According to PET-MAD-S 1.6+D3(BJ) (machine-learned potential), monoclinic C10Cl8 (P21/c) has an energy of formation of -0.08 eV/atom. According to HSE, monoclinic MoCuCo (P21/m) (on the lattice of MoIrCo) has a computed band gap of 0.00 eV. At the HSEsol level, a two-dimensional (2D) nanosheet of SnGeBi4Se8 (remark: doubtful) shows an electron affinity of 5.83 eV. According to GGA-PBEsol, tetragonal ZrPt2In5 (I4/mmm) (on the lattice of ZrNi2In5) has a density of states within about 0.2 eV of the Fermi level of 0.257 states/eV per atom. At the r²SCAN+SOC level, tetragonal InAl4Sb2As3 (I-4m2) shows a volume of 26.5 Å³/atom. At the vdW-DF2 level, monoclinic PtCu5 (P2/m) shows a bulk modulus of 113 GPa. At the HSE level, Pd2CuIn (P4/mmm) (+2% biaxial strain in the (110) plane, other dimensions held) shows a density of states within about 0.2 eV of the Fermi level of 0.168 states/eV per atom. At the PBE0 level, tetragonal BaCu2S2 (I4/mmm) (+1.8% shear strain between [001] and [100]) shows a computed smallest direct gap of 1.539 eV. Measurements on unstrained BaCu2S2 (α, Pnma) find a band gap of 2.3 eV. At the GGA-PBEsol level, tetragonal Pb2NbO4 (I4/mmm) shows a volume of 14.8 Å³/atom. According to HSE, orthorhombic HfTi3O8 (Immm) (+1.6% uniaxial strain along [100], other dimensions held) has a computed smallest direct gap of 3.727 eV, a hole mass (harmonic mean over directions) of 2.048 m_e, an energy relative to the unstrained cell of 4.435 meV/atom and a uniaxial stress, positive in tension of 8.050 GPa. At the optB86b-vdW level, tetragonal CrCoPd6 (P4/mmm) (remark: not the ground state) shows a net moment of 0.73 μB/atom. According to PET-OMat-S+D3(BJ) (machine-learned potential), monoclinic As4S3Te3 (Cm) has a lowest optical phonon at the zone centre (negative if imaginary) of 14.13 cm⁻¹. According to optPBE-vdW, rhombohedral Nb2Mo5 (R-3m) has a volume of 16.5 Å³/atom. At the PBEsol+DMFT level, tetragonal MnFe4Pd2Ni (P4/mmm) (-1.2% uniaxial strain along [100]) shows a largest lasting moment of a d shell in the paramagnet of 3.333 μB and a largest instantaneous moment of a d shell of 3.560 μB. According to v2-sregTM, trigonal Fe5Si (P-3m1) (-1% biaxial strain in the (0001) plane) has a density of states within about 0.2 eV of the Fermi level of 0.748 states/eV per atom, a spin polarisation near the Fermi level of -18.20 % and a largest spin moment on one atom of 2.326 μB. According to GGA-PBEsol, cubic Ga4AsBi3 (P-43m) (remark: without LO-TO splitting) has a top optical phonon of 211 cm-1.